Computed values

We ran r²SCAN on V4FeIr5 (space group P4/mmm) and found that its DOS at the Fermi level is 0.76 per eV per atom.

We ran r²SCAN on CrAgAu6 (space group P4/mmm) and found that its DOS at the Fermi level is 0.28 per eV per atom.